Relaxed structures from a DFT study of an O vacancy near the interface of Al2O3 on In-terminated InP(001)

They can include metastable forms and reference structures, such as a clean host or a free molecule. Learned potentials proposed many of the starting structures, and made any amorphous part.

A periodic cell (Al58H2In56O97P48, charge +1, net moment 1 μB), relaxed in r2SCAN:
261
Lattice="11.8136 0 0 0 11.8136 0 0.3338 0.4991 31.6408" pbc="T T T"
In 9.026 3.016 0.049
O 1.691 10.872 0.142
O 7.928 10.954 0.102
In 2.848 3.28 0.212
In 11.416 6.487 0.182
In 2.943 9.172 0.276
In 6.069 0.137 0.424
In 8.74 9.204 0.814
In 0.135 0.166 1.044
P 4.516 4.773 1.517
P 10.302 4.673 1.607
P 1.44 7.597 1.608
P 7.427 1.854 1.683
P 7.267 7.449 1.774
P 4.485 10.568 1.8
P 1.604 1.891 2.002
P 10.329 10.584 2.198
In 5.889 3.323 3.137
In 3.031 6.187 3.083
In 8.858 6.073 3.222
In 3.043 0.257 3.328
In 11.799 3.371 3.261
In 5.886 9.033 3.281
In 8.784 0.413 3.355
In 0.148 9.016 3.353
P 4.545 1.775 4.697
P 10.358 1.843 4.745
P 7.375 4.669 4.73
P 1.564 4.772 4.673
P 4.391 7.61 4.729
P 10.364 7.556 4.7
P 7.377 10.575 4.704
P 1.563 10.579 4.771
In 5.947 0.256 6.222
In 11.835 0.283 6.17
In 2.996 3.227 6.15
In 5.922 6.167 6.2
In 11.877 6.163 6.221
In 8.907 9.108 6.157
In 8.863 3.243 6.252
In 3.001 9.11 6.266
P 1.524 1.748 7.636
P 7.419 7.652 7.647
P 10.373 10.592 7.634
P 7.422 1.723 7.702
P 4.46 4.677 7.664
P 10.384 4.697 7.688
P 1.51 7.643 7.709
P 4.475 10.603 7.703
In 8.903 6.189 9.147
In 8.915 0.239 9.158
In 2.978 0.272 9.156
In 5.938 3.216 9.162
In 11.858 3.198 9.152
In 2.995 6.146 9.158
In 5.957 9.115 9.165
In 11.831 9.129 9.156
P 4.462 1.741 10.628
P 10.397 1.711 10.63
P 1.5 4.696 10.626
P 7.433 4.702 10.612
P 4.49 7.607 10.623
P 10.382 7.637 10.64
P 1.489 10.608 10.622
P 7.439 10.58 10.633
In 2.957 9.075 12.043
In 5.976 0.28 12.091
In 2.976 3.224 12.091
In 8.925 3.227 12.077
In 5.978 6.159 12.139
In 11.849 6.154 12.143
In 8.898 9.093 12.121
In 11.844 0.24 12.161
P 4.459 10.55 13.451
P 1.493 1.789 13.583
P 7.456 1.778 13.551
P 4.475 4.666 13.573
P 10.39 4.653 13.62
P 7.487 7.594 13.638
P 1.51 7.651 13.607
P 10.338 10.562 13.617
In 3.027 0.249 14.894
In 2.992 6.128 15.038
In 5.977 9.179 14.958
In 8.904 0.31 15.065
In 5.934 3.183 15.062
In 11.761 9.035 15.114
In 11.83 3.198 15.171
In 8.943 6.078 15.167
P 4.633 1.469 16.433
P 4.601 7.59 16.429
P 1.413 10.737 16.359
P 7.274 10.767 16.46
P 7.421 4.571 16.632
P 1.558 4.702 16.58
P 10.4 1.649 16.655
P 10.485 7.451 16.731
In 2.962 9.115 17.451
In 8.808 9.117 17.54
In 3.03 2.925 17.636
In 6.309 6.43 17.95
In 0.319 0.411 18.174
In 8.83 2.981 18.169
In 6.029 0.336 18.448
In 0.461 6.157 18.449
O 1.48 7.944 18.362
O 7.279 8.105 18.592
O 1.498 2.008 18.769
O 7.772 1.377 19.133
O 4.419 3.299 19.136
H 9.593 4.062 19.284
O 2.642 10.143 19.308
O 8.592 10.226 19.365
O 4.289 0.661 19.74
O 3.35 5.979 19.651
Al 1.281 8.99 19.748
O 5.598 10.227 19.811
O 0.684 4.572 19.891
Al 7.106 9.282 19.917
Al 4.568 4.806 19.976
O 6.044 5.81 19.955
O 11.378 9.314 19.988
O 11.515 11.756 20.099
Al 1.093 2.892 20.226
Al 10.068 10.632 20.326
Al 3.944 10.827 20.321
O 11.692 6.921 20.621
Al 4.353 2.213 20.721
Al 7.933 1.388 20.945
O 11.381 2.436 20.995
O 6.223 2.148 21.102
Al 3.05 6.8 21.122
O 2.225 8.316 21.104
O 2.566 2.907 21.219
O 9.495 0.423 21.339
Al 0.422 5.472 21.374
O 7.121 8.215 21.381
Al 6.163 6.696 21.527
Al 10.92 8.31 21.495
O 4.728 3.995 21.564
O 9.53 9.528 21.624
O 8.5 3.035 21.675
Al 11.336 0.765 21.789
O 3.139 10.628 21.995
Al 10.223 3.23 22.112
Al 6.661 3.649 22.09
O 2.082 5.634 22.12
O 4.501 6.905 22.129
O 7.266 11.931 22.142
O 4.249 1.155 22.318
O 10.9 4.857 22.371
O 1.2 0.879 22.538
O 6.9 5.412 22.524
Al 3.033 4.053 22.575
O 9.81 7.353 22.639
Al 2.108 9.238 22.641
Al 8.419 8.547 22.682
O 0.288 9.028 22.676
Al 5.919 1.057 22.801
Al 8.903 11.491 23.017
Al 2.827 12.132 22.967
O 10.797 11.447 23.232
O 10.918 2.291 23.449
O 6.468 2.665 23.55
Al 10.226 5.969 23.615
O 1.564 3.704 23.749
O 4.101 4.745 23.839
O 2.827 8.078 23.802
Al 0.98 2.024 23.93
Al 3.748 6.545 23.925
O 8.463 9.955 23.869
O 7.533 7.667 24.021
Al 11.707 10.179 23.989
O 8.76 1.087 24.175
Al 7.28 5.95 24.201
O 1.712 10.28 24.268
O 8.927 5.122 24.427
O 2.771 1.215 24.513
O 6.077 0.445 24.601
O 11.656 6.308 24.613
Al 7.263 1.747 24.802
Al 1.128 5.055 24.879
O 5.201 6.778 24.902
Al 10.236 1.61 25.096
Al 2.315 8.915 25.286
Al 8.089 8.924 25.297
O 12.024 1.415 25.392
Al 4.991 4.71 25.375
O 6.758 4.787 25.426
O 2.564 5.904 25.395
O 10.88 9.502 25.392
O 6.264 9.548 25.582
O 9.337 7.548 25.792
Al 8.473 4.112 25.926
Al 11.271 7.706 25.883
Al 3.727 1.429 25.992
O 10.153 3.272 26.032
Al 5.307 8.143 26.04
O 4.587 3.049 26.088
Al 6.059 11.239 26.066
O 7.758 2.489 26.267
O 1.137 8.256 26.391
O 3.636 8.666 26.42
O 9.698 0.445 26.511
O 1.009 4.23 26.464
Al 10.188 10.488 26.847
O 4.553 11.833 26.758
Al 0.792 0.898 26.923
O 8.478 9.716 26.902
Al 2.586 5.075 27.131
O 4.475 5.383 27.051
O 0.291 11.082 27.103
O 2.405 1.479 27.219
O 11.011 6.492 27.236
Al 11.41 3.507 27.255
Al 9.251 6.64 27.291
O 6.42 7.541 27.33
O 6.944 12.031 27.449
O 8.582 5.037 27.47
Al 8.403 1.294 27.617
Al 4.864 3.682 27.84
Al 2.5 8.022 27.821
O 11.6 1.902 28.037
O 1.844 6.346 28.128
Al 5.464 6.378 28.349
Al 7.515 8.901 28.281
O 3.11 3.809 28.366
O 10.734 9.445 28.365
O 4.947 2.076 28.532
Al 5.328 12.099 28.55
Al 12.007 6.063 28.597
Al 0.498 10.157 28.571
O 6.106 4.694 28.722
O 4.028 7.508 28.695
O 8.729 7.512 28.68
O 5.896 9.797 28.715
Al 3.154 2.033 28.775
O 8.429 2.661 28.817
Al 7.825 4.265 28.933
O 11.65 4.332 28.857
O 1.914 9.268 28.936
O 9.325 12.136 29.092
Al 10.869 1.055 29.424
O 3.556 12.051 29.381
Al 9.941 8.444 29.63
Al 4.994 8.629 29.608
O 0.348 11.601 29.702
O 11.306 7.035 29.821
O 8.375 9.606 29.761
O 1.811 2.025 30.015
O 6.056 7.233 29.994
Al 8.048 11.306 29.99
O 6.429 12.08 30.026
Al 0.617 3.376 30.174
Al 2.033 12.039 30.192
O 8.121 4.865 30.619
O 11.024 2.302 30.77
H 4.321 2.773 30.979
O 1.381 4.574 31.168
O 10.402 8.643 31.353
In 6.777 6.228 31.63

A periodic cell (Al58H2In56O97P48, charge +1, net moment 1 μB), relaxed in r2SCAN:
261
Lattice="11.8136 0 0 0 11.8136 0 0.3338 0.4991 31.6408" pbc="T T T"
In 0.513 0.13 0.117
In 9.007 3.052 0.125
In 6.475 5.699 0.058
O 7.933 10.883 0.107
In 2.778 3.32 0.209
In 11.487 6.308 0.155
In 6.124 0.107 0.431
In 3.107 8.953 0.784
In 8.935 9.249 0.917
P 4.541 4.733 1.555
P 7.462 1.807 1.719
P 10.312 4.638 1.679
P 1.435 7.409 1.749
P 1.589 1.716 1.813
P 7.354 7.484 1.771
P 4.594 10.58 1.929
P 10.678 10.776 1.86
In 9.003 0.317 3.212
In 0.04 3.198 3.179
In 5.922 3.276 3.162
In 3.091 6.069 3.206
In 3.008 0.275 3.332
In 8.887 6.082 3.253
In 0.132 9.107 3.268
In 6.006 8.983 3.358
P 4.572 1.73 4.704
P 10.409 1.779 4.744
P 1.578 4.619 4.669
P 7.414 4.641 4.738
P 10.43 7.576 4.67
P 7.535 10.566 4.662
P 4.448 7.581 4.765
P 1.597 10.545 4.776
In 0.068 0.243 6.184
In 6.037 0.213 6.171
In 3.039 3.162 6.188
In 8.914 3.201 6.232
In 0.11 6.118 6.162
In 5.972 6.127 6.226
In 8.977 9.078 6.17
In 3.041 9.087 6.274
P 1.561 1.699 7.666
P 7.467 1.691 7.69
P 4.497 4.64 7.678
P 10.428 4.673 7.664
P 1.544 7.595 7.687
P 7.472 7.627 7.653
P 4.545 10.581 7.678
P 10.422 10.561 7.659
In 11.891 3.178 9.147
In 8.952 6.154 9.141
In 3.039 0.229 9.155
In 8.952 0.214 9.16
In 5.982 3.177 9.16
In 3.028 6.118 9.157
In 6 9.089 9.161
In 11.879 9.083 9.155
P 4.501 1.714 10.634
P 10.429 1.693 10.632
P 1.531 4.674 10.629
P 7.471 4.676 10.609
P 4.524 7.585 10.619
P 10.418 7.606 10.645
P 1.534 10.572 10.618
P 7.472 10.558 10.638
In 2.993 9.048 12.048
In 11.882 0.214 12.149
In 6.01 0.255 12.099
In 3.009 3.2 12.089
In 8.956 3.205 12.08
In 6.012 6.136 12.132
In 11.881 6.13 12.15
In 8.931 9.069 12.12
P 4.487 10.531 13.459
P 1.52 1.769 13.582
P 7.483 1.762 13.559
P 4.502 4.65 13.573
P 10.414 4.636 13.626
P 1.536 7.635 13.615
P 7.511 7.577 13.639
P 10.369 10.545 13.614
In 3.05 12.044 14.896
In 3.02 6.114 15.039
In 6.002 9.161 14.966
In 8.931 0.288 15.064
In 5.959 3.17 15.065
In 11.785 9.023 15.118
In 11.853 3.178 15.169
In 8.966 6.065 15.168
P 4.644 1.465 16.44
P 4.614 7.583 16.441
P 1.431 10.731 16.368
P 7.291 10.76 16.465
P 7.438 4.567 16.636
P 1.573 4.695 16.578
P 10.417 1.635 16.658
P 10.499 7.445 16.738
In 2.973 9.108 17.468
In 3.037 2.919 17.638
In 8.822 9.113 17.551
In 6.327 6.427 17.955
In 0.335 0.41 18.183
In 8.846 2.976 18.162
In 0.474 6.153 18.441
O 1.479 7.948 18.375
In 6.028 0.341 18.451
O 7.288 8.106 18.603
O 1.497 2.022 18.778
O 7.767 1.389 19.133
O 4.41 3.313 19.146
H 9.611 4.049 19.284
O 2.633 10.15 19.32
O 8.591 10.234 19.372
O 3.331 5.991 19.668
O 4.283 0.672 19.752
Al 1.268 8.995 19.757
O 5.589 10.235 19.808
O 0.673 4.595 19.904
Al 7.101 9.294 19.916
Al 4.554 4.821 19.984
O 6.028 5.826 19.962
O 11.367 9.331 19.997
O 11.519 11.771 20.11
Al 1.086 2.912 20.23
Al 10.063 10.653 20.332
Al 3.935 10.84 20.328
O 11.693 6.949 20.647
Al 4.339 2.228 20.727
Al 7.928 1.408 20.941
O 11.375 2.457 21.002
O 6.212 2.164 21.103
Al 3.038 6.813 21.137
O 2.22 8.333 21.117
O 2.555 2.927 21.228
O 9.492 0.446 21.335
Al 0.409 5.493 21.389
O 7.109 8.233 21.387
Al 6.149 6.714 21.531
Al 10.911 8.334 21.51
O 4.716 4.013 21.574
O 9.521 9.562 21.642
O 8.49 3.054 21.679
Al 11.334 0.787 21.794
O 3.135 10.65 22.01
Al 10.214 3.247 22.119
Al 6.645 3.666 22.094
O 2.071 5.652 22.142
O 4.489 6.921 22.145
O 7.257 11.939 22.121
O 4.233 1.181 22.332
O 10.884 4.877 22.387
O 6.883 5.43 22.531
O 1.192 0.896 22.555
Al 3.022 4.066 22.589
O 9.792 7.379 22.647
Al 2.103 9.261 22.644
Al 8.402 8.567 22.688
O 0.283 9.055 22.691
Al 5.911 1.069 22.784
Al 8.894 11.5 23.003
Al 2.818 12.155 22.99
O 10.787 11.47 23.236
O 10.918 2.307 23.453
O 6.45 2.677 23.548
Al 10.204 5.996 23.625
O 1.549 3.721 23.761
O 2.82 8.103 23.814
O 4.088 4.756 23.86
Al 3.732 6.557 23.938
O 8.45 9.975 23.879
Al 0.97 2.038 23.952
O 7.508 7.687 24.029
Al 11.702 10.213 23.995
O 8.752 1.111 24.142
Al 7.246 5.968 24.21
O 1.707 10.315 24.28
O 8.899 5.155 24.438
O 2.742 1.246 24.541
O 6.085 0.436 24.565
O 11.646 6.351 24.609
Al 7.255 1.748 24.779
Al 1.108 5.082 24.873
O 5.176 6.793 24.928
Al 10.219 1.623 25.082
Al 8.072 8.944 25.299
Al 2.314 8.953 25.284
O 12.006 1.416 25.411
Al 4.958 4.714 25.41
O 6.724 4.8 25.432
O 2.543 5.925 25.405
O 10.895 9.543 25.415
O 6.25 9.558 25.602
O 9.331 7.581 25.788
Al 8.439 4.119 25.918
Al 11.266 7.749 25.885
Al 3.655 1.455 26.05
O 10.124 3.291 26.003
Al 6.019 11.26 26.032
O 4.522 3.07 26.134
Al 5.304 8.15 26.063
O 7.727 2.494 26.247
O 1.148 8.305 26.417
O 3.633 8.709 26.431
O 9.654 0.455 26.475
O 0.967 4.262 26.46
O 4.529 11.863 26.732
O 8.469 9.722 26.912
Al 10.159 10.513 26.863
Al 0.719 0.949 26.981
Al 2.543 5.077 27.146
O 4.42 5.403 27.095
Al 11.352 3.554 27.249
O 11.007 6.518 27.209
O 11.992 11.155 27.228
O 2.353 1.436 27.308
Al 9.247 6.64 27.27
O 6.396 7.527 27.356
O 6.902 12.057 27.411
O 8.574 5.041 27.458
Al 8.375 1.295 27.588
Al 2.497 8.059 27.777
Al 4.768 3.683 27.895
O 11.513 1.959 28.047
O 1.846 6.402 28.123
Al 7.554 8.879 28.291
O 3.016 3.799 28.383
Al 5.443 6.354 28.367
O 10.709 9.396 28.392
Al 5.389 12.194 28.525
O 4.857 2.096 28.597
Al 12.005 6.1 28.562
O 6.091 4.665 28.699
O 8.732 7.473 28.685
O 3.993 7.598 28.736
Al 12.109 10.327 28.743
O 8.464 2.671 28.772
O 11.616 4.395 28.832
O 5.967 9.747 28.781
Al 3.037 1.969 28.92
Al 7.819 4.26 28.928
O 1.911 9.521 28.867
O 9.227 12.126 29.029
O 3.705 11.96 29.329
Al 10.691 1.181 29.429
Al 9.932 8.391 29.68
Al 5.092 8.572 29.672
O 11.385 7.084 29.802
O 8.409 9.563 29.768
Al 2.828 10.64 29.865
O 11.831 11.662 29.906
O 6.024 7.121 30.03
Al 8.045 11.247 30.002
O 6.462 12.098 30.018
O 1.724 2.122 30.14
Al 0.563 3.474 30.177
O 8.111 4.847 30.623
O 10.92 2.442 30.734
H 4.277 3.011 30.83
O 1.284 4.727 31.181
O 10.374 8.489 31.41
O 2.178 10.817 31.438

A periodic cell (Al58H2In56O97P48, charge +2), relaxed in r2SCAN:
261
Lattice="11.8136 0 0 0 11.8136 0 0.3338 0.4991 31.6408" pbc="T T T"
In 8.999 3.054 0.056
In 11.387 6.491 0.192
O 1.578 10.979 0.223
O 7.925 11.055 0.198
In 2.889 3.25 0.273
In 6.018 0.255 0.4
In 8.769 9.262 0.814
In 2.666 9.404 0.935
In 11.81 0.412 0.966
P 4.511 4.804 1.542
P 10.299 4.684 1.618
P 7.413 1.899 1.711
P 7.271 7.499 1.736
P 1.347 7.524 1.754
P 4.538 10.674 1.895
P 1.584 1.949 2.058
P 10.351 10.662 2.171
In 5.882 3.369 3.174
In 8.829 6.109 3.219
In 3.053 6.163 3.173
In 11.785 3.41 3.326
In 5.922 9.037 3.321
In 3.006 0.342 3.415
In 8.769 0.424 3.366
In 0.055 9.078 3.442
P 4.545 1.829 4.743
P 7.372 4.71 4.747
P 1.546 4.798 4.737
P 10.311 7.575 4.738
P 7.371 10.605 4.733
P 10.331 1.866 4.764
P 4.394 7.646 4.755
P 1.547 10.608 4.805
In 11.813 0.317 6.204
In 2.985 3.254 6.211
In 5.919 6.193 6.237
In 8.877 9.136 6.21
In 5.936 0.282 6.255
In 8.849 3.271 6.278
In 11.854 6.202 6.264
In 2.99 9.137 6.301
P 7.413 1.749 7.721
P 1.508 1.765 7.664
P 4.455 4.708 7.693
P 10.369 4.72 7.71
P 1.499 7.673 7.733
P 7.402 7.674 7.684
P 4.466 10.627 7.724
P 10.361 10.616 7.657
In 2.965 0.289 9.183
In 8.902 0.263 9.181
In 5.928 3.236 9.188
In 11.843 3.22 9.177
In 2.983 6.17 9.185
In 8.891 6.207 9.177
In 5.939 9.137 9.198
In 11.818 9.155 9.184
P 10.387 1.727 10.645
P 4.452 1.757 10.641
P 1.491 4.713 10.638
P 7.424 4.717 10.631
P 4.478 7.624 10.644
P 1.479 10.625 10.641
P 7.431 10.598 10.647
P 10.376 7.654 10.655
In 5.967 0.294 12.103
In 2.966 3.238 12.103
In 8.916 3.24 12.092
In 2.943 9.088 12.06
In 8.889 9.108 12.133
In 11.833 0.255 12.178
In 5.968 6.173 12.155
In 11.84 6.168 12.156
P 4.454 10.56 13.454
P 1.485 1.801 13.589
P 7.449 1.787 13.557
P 4.469 4.673 13.58
P 10.385 4.661 13.624
P 7.483 7.603 13.643
P 1.504 7.657 13.616
P 10.331 10.572 13.624
In 3.022 0.258 14.891
In 2.987 6.133 15.042
In 5.969 9.185 14.956
In 8.896 0.318 15.067
In 5.927 3.188 15.065
In 11.75 9.037 15.114
In 11.822 3.206 15.175
In 8.939 6.083 15.168
P 1.412 10.735 16.344
P 4.63 1.469 16.429
P 4.603 7.59 16.424
P 7.269 10.769 16.456
P 7.422 4.569 16.628
P 1.558 4.7 16.578
P 10.391 1.656 16.654
P 10.483 7.45 16.728
In 2.964 9.116 17.434
In 8.801 9.113 17.522
In 3.03 2.923 17.631
In 6.308 6.424 17.939
In 0.318 0.406 18.142
In 8.822 2.984 18.168
O 1.489 7.936 18.344
In 6.028 0.332 18.433
In 0.461 6.154 18.434
O 7.284 8.094 18.583
O 1.493 1.998 18.755
O 7.756 1.384 19.137
O 4.428 3.283 19.131
H 9.575 4.047 19.307
O 2.642 10.142 19.294
O 8.584 10.225 19.348
O 3.343 5.953 19.637
O 4.3 0.651 19.744
Al 1.288 8.982 19.728
O 5.598 10.213 19.8
O 0.666 4.559 19.878
O 6.046 5.797 19.945
Al 7.104 9.272 19.901
Al 4.571 4.794 19.963
O 11.384 9.307 19.956
O 11.506 11.749 20.07
Al 1.086 2.884 20.207
Al 10.066 10.619 20.294
Al 3.949 10.813 20.303
O 11.696 6.912 20.597
Al 4.351 2.204 20.712
Al 7.925 1.392 20.942
O 11.382 2.426 21.001
O 6.218 2.153 21.123
Al 3.044 6.775 21.107
O 2.239 8.301 21.08
O 2.559 2.892 21.197
O 9.492 0.426 21.327
Al 0.407 5.461 21.357
O 7.118 8.21 21.373
Al 6.157 6.69 21.509
Al 10.927 8.302 21.461
O 4.715 3.993 21.559
O 9.541 9.518 21.592
Al 11.343 0.74 21.741
O 8.491 3.035 21.692
O 3.149 10.614 21.979
Al 10.218 3.225 22.105
Al 6.661 3.656 22.098
O 2.069 5.615 22.109
O 4.493 6.867 22.116
O 7.269 11.953 22.161
O 4.24 1.162 22.325
O 10.885 4.856 22.364
O 1.197 0.873 22.524
Al 3.024 4.038 22.542
O 6.882 5.42 22.537
O 9.822 7.357 22.62
O 0.305 9.021 22.632
Al 2.129 9.213 22.618
Al 8.432 8.552 22.653
Al 5.911 1.071 22.803
Al 2.824 12.11 22.948
Al 8.914 11.521 23.009
O 10.811 11.455 23.21
O 10.911 2.329 23.469
O 6.443 2.684 23.578
Al 10.195 5.968 23.6
O 1.575 3.687 23.733
O 4.097 4.696 23.842
O 2.847 8.054 23.787
O 8.487 9.978 23.836
Al 0.957 2.024 23.899
Al 3.773 6.511 23.93
Al 11.724 10.169 23.935
O 7.584 7.692 24.017
O 8.766 1.098 24.195
Al 7.187 6.001 24.221
O 1.718 10.25 24.245
O 2.776 1.121 24.523
O 8.889 5.176 24.454
O 6.082 0.445 24.621
O 11.627 6.299 24.613
Al 7.266 1.757 24.815
Al 1.116 5.054 24.841
O 5.284 6.817 24.802
Al 10.243 1.66 25.099
Al 5.019 4.448 25.302
Al 2.315 8.887 25.264
Al 8.15 8.955 25.261
O 10.911 9.495 25.347
O 12.035 1.463 25.393
O 6.736 4.768 25.426
O 2.551 5.904 25.361
O 6.345 9.522 25.619
O 9.33 7.597 25.838
Al 8.467 4.156 25.932
Al 11.271 7.695 25.875
Al 3.756 1.261 25.977
Al 5.307 8.139 25.958
O 4.653 2.852 26.053
O 10.146 3.313 26.06
Al 6.136 11.224 26.072
O 7.773 2.515 26.275
O 1.011 4.206 26.427
O 1.141 8.229 26.379
O 3.649 8.647 26.395
O 9.765 0.501 26.524
O 8.582 9.85 26.829
Al 10.3 10.541 26.778
O 4.608 11.713 26.792
Al 0.822 0.9 26.892
O 4.456 5.215 26.931
O 0.326 11.079 27.045
Al 2.57 5.012 27.082
O 2.455 1.366 27.218
O 10.995 6.486 27.249
Al 11.427 3.503 27.253
Al 9.244 6.684 27.324
O 6.168 7.528 27.415
O 7.003 12.057 27.441
O 8.524 5.104 27.489
Al 8.454 1.33 27.614
Al 4.857 3.53 27.775
Al 2.489 7.963 27.8
O 11.674 1.908 28.042
O 1.831 6.28 28.088
O 3.112 3.716 28.312
Al 5.352 6.134 28.271
Al 7.804 9.218 28.296
O 10.783 9.458 28.329
O 4.951 1.983 28.547
Al 0.561 10.143 28.509
Al 12.005 6.044 28.595
Al 5.383 12.034 28.56
O 6.07 4.539 28.663
O 3.977 7.378 28.669
O 8.74 7.675 28.655
O 6.106 9.867 28.66
Al 3.172 1.937 28.771
O 8.479 2.692 28.822
Al 7.809 4.263 28.932
O 11.665 4.312 28.87
O 1.933 9.223 28.894
Al 5.362 8.371 28.962
O 9.384 12.207 29.119
Al 10.961 1.038 29.416
O 3.596 11.963 29.426
Al 10.044 8.484 29.643
O 0.411 11.566 29.653
O 11.31 7.035 29.818
O 8.543 9.762 29.832
O 6.06 7.045 29.895
O 1.869 1.977 30.031
O 6.48 12.103 30.035
Al 8.138 11.445 30.093
Al 0.697 3.355 30.154
Al 2.069 11.979 30.222
O 8.091 4.877 30.612
O 11.13 2.237 30.82
O 1.458 4.546 31.147
H 4.405 2.646 31.177
O 10.451 8.669 31.376
In 6.74 6.253 31.628
